Computed values

Compound	Space group	Method	Thorium mass per unit volume (RPA) [g/cm^3]
ThCN	C2/m, monoclinic	derived from the RPA on the volume (on r2SCAN's orbitals)	7.61